DFT results

RhZr2 (space group I4/mcm)
functional: DFT (r2SCAN)
unit-cell edge length a: 6.493 Å
unit cell dimension c: 5.652 Å
crystal density: 7.955 g cm⁻³
⟨dNN⟩: 2.802 Å
shortest interatomic distance: 2.802 Å
measured: a = 6.493, c = 5.604 Å (CuAl2 type, quenched from 1000 C)